With r²SCAN+rVV10, we obtain for a free-standing (112) film of 8 cation layers cut from tetragonal (P42/nmc) ZrO2 (indexed on a 3.6 × 3.6 × 5.2 Å cell, bare) (remark: not checked against measurements; it may have no barrier to the lower form; only metastable) a ΔE above the lowest-energy configuration found for the same film of 30 meV per cation.